Task: estimate the HSE06 result for Pd₂La₂GeAs (P6̄m2) (at 1 GPa).
Answer: density of states within about 0.2 eV of the Fermi level 0.450 states/eV per atom

Task: estimate the r2SCAN result for Cu₃Te₂ (P3̄m1).
Answer: density of states within about 0.2 eV of the Fermi level 0.344 states/eV per atom, Drude plasma energy (mean over directions) 4.544 eV, Drude plasma energy (in the basal plane) 4.843 eV, Drude plasma energy (along c) 3.879 eV, resistivity times mean free path, ρλ (mean over directions) 17.41 10⁻¹⁶ Ω m² and resistivity times mean free path, ρλ (in the basal plane) 15.49 10⁻¹⁶ Ω m²

As measured, unstrained Fe3Al (D03, Fm-3m) has an ordered moment of 1.46 μB (for Fe, 298 K, A site, neutron diffraction).
Task: estimate the r²SCAN+SOC result for Fe3Al (Fm-3m) (+2% biaxial strain in the (001) plane, other dimensions held).
Answer: density of states within about 0.2 eV of the Fermi level 0.815 states/eV per atom, largest spin moment on one atom 2.695 μB and largest orbital moment on one atom, in size 0.062 μB

Q: What does MS-B86bl give for ZnHf₂N (R3̄m) (-2.4% biaxial strain in the (0001) plane)?
A: The density of states within about 0.2 eV of the Fermi level is 0.429 states/eV per atom, the mean Fermi velocity is 4.570 10⁵ m/s, the energy relative to the unstrained cell is 16.01 meV/atom and the mean in-plane stress, positive in tension is -6.952 GPa.